- BaPtGa (P4/nmm, #129): optB88-vdW (remark: doubtful: it includes the strain energy of another functional's geometry) E_f -0.73 eV per atom
- La2FeZnO6 (R-3, #148), P = 15 GPa: DFT-r2SCAN (remark: doubtful; without LO-TO splitting) top zone-centre optical mode 729 1/cm
- TiIrCo2 (P4/mmm, #123): DFT-r2SCAN phonon-limited basal-plane resistivity at 300 K 18.07 μΩ cm, phonon resistivity ρph parallel to c at T = 300 K 13.40 μΩ cm, e-ph coupling constant 0.369, 300 K electron mean free path 5.807 nm
- InGa4As5 (Imm2, #44): DFT-PBEsol E_f -0.28 eV per atom
- HfNbN2 (P63/mmc, #194): DFT-PBEsol (remark: without LO-TO splitting) top zone-centre optical mode 579 1/cm
- NaNO2 (Imm2, #44): DD-RSH-CAM calculated smallest direct gap 8.152 eV; vs experiment: optical gap 3.14 eV (293 K)
- HfMoNb2Ge2 (I4mm, #107): r2SCAN+SOC atomic volume 17.4 A^3/atom
- Ti3P (Pm-3n, #223): DFT-r2SCAN atomic volume 14.7 A^3/atom
- WNb2 (P-1, #2), fixed WMo2 cell: HISS calculated electronic band gap 0.00 eV
- LiSr2AgO4 (P4/mmm, #123), uniaxial strain ∥ [001]: -3%: HSEsol lowest q = 0 optical phonon frequency ν_opt (minus sign if imaginary) 115.3 1/cm
- CsCl-type PdIn, uniaxial strain ∥ [111]: +2.25%: LDA+SOC DOS within ~0.2 eV of EF 0.347 states/eV per atom, average electron speed at the Fermi level 10.03 10⁵ m/s, strain energy 3.712 meV atom⁻¹, axial stress under uniaxial loading (tensile positive) 3.185 GPa
- antiperovskite Lu3AlC (Pm-3m, #221): DFT-PBEsol density 9.130 g/cm3, mean NN distance 2.534 Å, lattice constant a 4.681 Å, average distance from the Lu site to its 2 nearest neighbors 2.340 Å
- ZrRuIrSi2 (I-4m2, #119), fixed ZrRuCoSi2 cell: DFT-PBEsol phonon-limited basal-plane resistivity at 300 K 21.33 μΩ cm, phonon resistivity ρph parallel to c at T = 300 K 10.44 μΩ cm, e-ph coupling constant 0.366, 300 K electron mean free path 7.298 nm
- Sr2Li2AsPO8 (Amm2, #38): DFT-PBEsol directionally averaged hole effective mass (harmonic mean) 2.552 mₑ
- Pt2Cu (C2/c, #15): DFT-PBEsol bulk resistivity at room temperature 21.2 μΩ cm
- Nb5Ag (Cmmm): MACE-MPA-0 (machine-learned potential) compression modulus 154 GPa
- KCd2InTe3Se (Cm): r2SCAN+D3(BJ)-ATM directionally averaged hole effective mass (harmonic mean) 0.358 mₑ
- CuHg2InSe4 (I-4, #82): DFT-PBEsol E_f -0.31 eV per atom
- ZnIn2Se4 (P-42m, #111), (001) plane strained biaxially by +2%: DFT-PBEsol lowest q = 0 optical phonon frequency ν_opt (minus sign if imaginary) 53.93 1/cm
- Ba2AuCu2 (R-3m, #166), fixed Ba2RhCu2 cell: HSE12 DOS within ~0.2 eV of EF 0.516 states/eV per atom
- CNH6F (R3m, #160), +1.5% biaxial strain in (0001), no Poisson relaxation: PBEsol+D3(BJ) strain energy 0.871 meV atom⁻¹, mean in-plane stress σ∥ (positive = tensile) 1.113 GPa
- CuAu-ordered CuInTe2: DFT-PBEsol E_f -0.22 eV per atom; vs experiment: CuInTe2 (I-42d): formation enthalpy -107.1 kJ/mol
- TiTaAl2 (P2/m, #10): OFR2 DOS within ~0.2 eV of EF 0.857 states/eV per atom, average electron speed at the Fermi level 2.910 10⁵ m/s
- Zn2Cd2SSeTe2 (Fmm2, #42): DFT-PBEsol compression modulus 53 GPa